formula	symmetry	system	functional	remark	calculated E_gap [eV]
Ru2Si	Pnma	(010) surface, 6.0 Å film	BEEF-vdW	-	0.00
K2NiF4	I4/mmm	(001) surface, 6.5 Å film	GGA-PBEsol	not the ground state	0.57
CMgTi2	R3m	(11-20) face, 6.1 Å film	PBEsol+DMFT	-	0.00
KLi2SbSe4	I-42m	-	HSE	-	2.38